Simulation summary

With r²SCAN+U, we obtain for K<sub>4</sub>HgPu<sub>3</sub>O<sub>12</sub> in P-1 a volume of 15.5 Å³/atom.